the antipolar Pbca phase of Hf0.5Zr0.5O2 with 6.25% cation-site Al and 3.12% anion-site F substitution (fully relaxed Hf15Zr15Al2O62F2 supercell, one special quasi-random structure) was studied in r2SCAN+rVV10, where its volume per cation equals 32.92 Å3.